DFT results

formula, symmetry, system, theory, remark, calculated E_gap [eV], experiment
ordered In0.2Ga0.8Sb, "I-4, No. 82", -, GGA-PBEsol, -, 0.00, -
Rb3NbSe4, I-42m, -, HSE06@PBE, -, 3.14, -
HfGe2SiO8, "Cmmm, No. 65", +3.6% uniaxial strain along [010], GGA-PBEsol, -, 2.23, -
LaGdO3 (lanthanum gadolinium oxide), "P3m1, No. 156", -, HSE03, "doubtful: the k-points may have missed a band edge, or a crossing of bands", 5.34, -
LiLaHfTiO6, "F-43m, No. 216", -, PBE0, -, 4.70, -
LaBiLu2O6, Pm, -, RPBE, -, 3.13, -
KMnH3, "Pm-3m, No. 221", on the lattice of RbMnH3, r2SCAN meta-GGA, -, 2.41, -
InGaAl2P4, "Pm, No. 6", +6.75% shear strain between [001] and [100], PBE0@PBE, -, 2.65, -
ordered Sn0.3125Ge0.6875, "Pmm2, No. 25", +1.5% biaxial strain in the (010) plane, GGA-PBEsol, -, 0.00, -
CdO (cadmium(II) oxide), "F-43m, No. 216", -, r2SCAN meta-GGA, doubtful: so small a gap may close between the k-points, 0.04, CdO (Fm-3m): optical gap = 2.5 eV (direct)
Si2CGe, "P3m1, No. 156", at 12 GPa, DFT-LDA, -, 0.00, -
In6PAs4Sb, "P3m1, No. 156", "+2.4% uniaxial strain along [0001], other dimensions held", GGA-PBE, -, 0.00, -